DFT-HSE06 predicts that cubic Ag1 Li2 Sb1 [#216] has a formation energy of -0.5 eV per atom.

DFT-r2SCAN predicts that orthorhombic K1 Nb1 O6 Te1 [#62] has a formation energy of -2.0 eV per atom.

r²SCAN+rVV10 predicts that cubic I6 Na1 Rb2 Y1 [#225] has a formation energy of -1.6 eV per atom.

DFT-r2SCAN gives L-antimony(III) oxyfluoride [#62] a formation energy of -1.9 eV per atom.